Simulation summary

Ba2SrTe3 in P-3m1 by r2SCAN+rVV10 => Sr NQCC (absolute value) 5.10 MHz, highest zero-field quadrupole resonance frequency of the Sr nuclei 0.850 MHz
Sr2NiHfS5 (strontium nickel hafnium sulfide) in Cmc21 by r²SCAN => Hf NQCC (absolute value) 1641 MHz, highest zero-field quadrupole resonance frequency of the Hf nuclei 342 MHz
MgInAlS4 (magnesium indium aluminum sulfide) in Imma by r²SCAN => In NQCC (absolute value) 45.4 MHz, highest zero-field quadrupole resonance frequency of the In nuclei 7.16 MHz, V_zz(Al) -0.83 ×10²¹ V/m², (V_xx − V_yy)/V_zz at the Al site 0.87, Al NQCC (absolute value) 2.95 MHz, highest zero-field quadrupole resonance frequency of the Al nuclei 0.795 MHz
InTaSe2 in P-6m2 by r²SCAN => Ta NQCC (absolute value) 761 MHz, highest zero-field quadrupole resonance frequency of the Ta nuclei 163 MHz, V_zz(Se) 0.68 ×10²¹ V/m², (V_xx − V_yy)/V_zz at the Se site 0.00
MgHf4InN2 (magnesium hafnium indium nitride) in P-6m2 by r²SCAN => In NQCC (absolute value) 420 MHz, highest zero-field quadrupole resonance frequency of the In nuclei 69.9 MHz, V_zz(N) -0.31 ×10²¹ V/m², (V_xx − V_yy)/V_zz at the N site 0.00, N NQCC (absolute value) 0.154 MHz, highest zero-field quadrupole resonance frequency of the N nuclei 0.116 MHz
Sc-Zr-Pt compound ScZr2Pt in Immm by r²SCAN => Zr NQCC (absolute value) 40.1 MHz, highest zero-field quadrupole resonance frequency of the Zr nuclei 11.7 MHz
Ba-Sr-Ir-Cu compound BaSrIrCu in R3m by r2SCAN+rVV10 => Sr NQCC (absolute value) 8.52 MHz, highest zero-field quadrupole resonance frequency of the Sr nuclei 1.42 MHz, V_zz(Cu) 4.08 ×10²¹ V/m², (V_xx − V_yy)/V_zz at the Cu site 0.00, Cu NQCC (absolute value) 21.7 MHz, highest zero-field quadrupole resonance frequency of the Cu nuclei 10.9 MHz
Ta2Rh5Ge (tantalum rhodium germanide) in Pbam by r²SCAN => Ge NQCC (absolute value) 32.2 MHz, highest zero-field quadrupole resonance frequency of the Ge nuclei 5.25 MHz
EuGe2VO7 in C2 by r2SCAN+U => V NQCC (absolute value) 6.03 MHz, highest zero-field quadrupole resonance frequency of the V nuclei 1.23 MHz
ScZr2Cu in P4mm by r²SCAN => Cu NQCC (absolute value) 10.4 MHz, highest zero-field quadrupole resonance frequency of the Cu nuclei 5.19 MHz
SrCo2Ga2B (strontium cobalt gallium boride) in P4/mmm by r²SCAN => Co NQCC (absolute value) 37.2 MHz, highest zero-field quadrupole resonance frequency of the Co nuclei 7.68 MHz, V_zz(Ga) -0.04 ×10²¹ V/m², (V_xx − V_yy)/V_zz at the Ga site 0.00, Ga NQCC (absolute value) 0.176 MHz, highest zero-field quadrupole resonance frequency of the Ga nuclei 0.088 MHz
Ti-Zn-Ga compound TiZnGa2 in P4/mmm by r²SCAN => Zn NQCC (absolute value) 12.7 MHz, highest zero-field quadrupole resonance frequency of the Zn nuclei 3.81 MHz, V_zz(Ga) 7.57 ×10²¹ V/m², (V_xx − V_yy)/V_zz at the Ga site 0.36, Ga NQCC (absolute value) 31.3 MHz, highest zero-field quadrupole resonance frequency of the Ga nuclei 16.0 MHz
Zr3CoGa5 in P-62m by r²SCAN => Co NQCC (absolute value) 15.1 MHz, highest zero-field quadrupole resonance frequency of the Co nuclei 3.23 MHz
K2In2B2P4O16(OH)2 in P-1 by r²SCAN => In NQCC (absolute value) 29.0 MHz, highest zero-field quadrupole resonance frequency of the In nuclei 4.66 MHz, V_zz(H) 4.11 ×10²¹ V/m², (V_xx − V_yy)/V_zz at the H site 0.12, H NQCC (absolute value) 0.284 MHz, highest zero-field quadrupole resonance frequency of the H nuclei 0.221 MHz
V-Mo-Al compound V2Mo6Al in C2/m by r²SCAN => Al NQCC (absolute value) 1.58 MHz, highest zero-field quadrupole resonance frequency of the Al nuclei 0.424 MHz
Sr3TiVO7 (strontium titanium vanadium oxide) in I4mm by r2SCAN+U => V NQCC (absolute value) 7.74 MHz, highest zero-field quadrupole resonance frequency of the V nuclei 1.66 MHz
C12H11Cl2HgNOS in P-1 by r2SCAN+rVV10 => O NQCC (absolute value) 15.6 MHz, highest zero-field quadrupole resonance frequency of the O nuclei 4.50 MHz, V_zz(S) -20.5 ×10²¹ V/m², (V_xx − V_yy)/V_zz at the S site 0.85, S NQCC (absolute value) 34.4 MHz, highest zero-field quadrupole resonance frequency of the S nuclei 19.2 MHz
C12H14ClN5O2S in P-1 by r2SCAN+rVV10 => Cl NQCC (absolute value) 67.4 MHz, highest zero-field quadrupole resonance frequency of the Cl nuclei 33.7 MHz
BaCa3(CO3)4 in R32 by r²SCAN => Ca NQCC (absolute value) 1.07 MHz, highest zero-field quadrupole resonance frequency of the Ca nuclei 0.216 MHz
C16H19BrN2O in P-1 by r2SCAN+rVV10 => Br NQCC (absolute value) 584 MHz, highest zero-field quadrupole resonance frequency of the Br nuclei 292 MHz
YFeNiSi2 (yttrium iron nickel silicide) in I-4m2 by r²SCAN => Ni NQCC (absolute value) 1.17 MHz, highest zero-field quadrupole resonance frequency of the Ni nuclei 0.623 MHz, V_zz(Si) 2.54 ×10²¹ V/m², (V_xx − V_yy)/V_zz at the Si site 0.72
C7H6CuIN4 in P-1 by r2SCAN+rVV10 => I NQCC (absolute value) 436 MHz, highest zero-field quadrupole resonance frequency of the I nuclei 127 MHz
Sr2Cu3InGe4 (strontium copper indium germanide) in P-4m2 by r²SCAN => In NQCC (absolute value) 90.4 MHz, highest zero-field quadrupole resonance frequency of the In nuclei 15.1 MHz
Ca2Co2GaC (calcium cobalt gallium carbide) in Immm by r²SCAN => Co NQCC (absolute value) 47.2 MHz, highest zero-field quadrupole resonance frequency of the Co nuclei 9.65 MHz, V_zz(Ga) -13.7 ×10²¹ V/m², (V_xx − V_yy)/V_zz at the Ga site 0.64, Ga NQCC (absolute value) 56.7 MHz, highest zero-field quadrupole resonance frequency of the Ga nuclei 30.2 MHz
Cs2BaPb2S4 (cesium barium lead sulfide) in C2/m by r2SCAN+rVV10 => Ba NQCC (absolute value) 41.8 MHz, highest zero-field quadrupole resonance frequency of the Ba nuclei 20.9 MHz, V_zz(Pb) -23.5 ×10²¹ V/m², (V_xx − V_yy)/V_zz at the Pb site 0.03
bismuth magnesium titanate (Bi2MgTiO6) in P1 by r²SCAN => Ti NQCC (absolute value) 18.7 MHz, highest zero-field quadrupole resonance frequency of the Ti nuclei 3.97 MHz
RbNa2Au3P2 (rubidium sodium gold phosphide) in R-3m by r²SCAN => Na NQCC (absolute value) 0.739 MHz, highest zero-field quadrupole resonance frequency of the Na nuclei 0.369 MHz, V_zz(P) -0.65 ×10²¹ V/m², (V_xx − V_yy)/V_zz at the P site 0.00
KAgHfCl6 (potassium silver hafnium chloride) in P-31c by r2SCAN+rVV10 => Cl NQCC (absolute value) 11.4 MHz, highest zero-field quadrupole resonance frequency of the Cl nuclei 6.16 MHz
Sc-Hf-Zn compound Sc2HfZn3 in P4/mmm by r²SCAN => Hf NQCC (absolute value) 584 MHz, highest zero-field quadrupole resonance frequency of the Hf nuclei 125 MHz
KCuThSe3 in Cmcm by r2SCAN+rVV10 => Cu NQCC (absolute value) 1.87 MHz, highest zero-field quadrupole resonance frequency of the Cu nuclei 0.988 MHz, V_zz(Th) -8.92 ×10²¹ V/m², (V_xx − V_yy)/V_zz at the Th site 0.86, Th NQCC (absolute value) 671 MHz, highest zero-field quadrupole resonance frequency of the Th nuclei 182 MHz
CsRb2IrBr6 (cesium rubidium iridium bromide) in Pmmn by r2SCAN+rVV10 => Rb NQCC (absolute value) 8.37 MHz, highest zero-field quadrupole resonance frequency of the Rb nuclei 4.38 MHz
orthorhombic lithium thioindate by r²SCAN => In NQCC (absolute value) 13.8 MHz, highest zero-field quadrupole resonance frequency of the In nuclei 2.15 MHz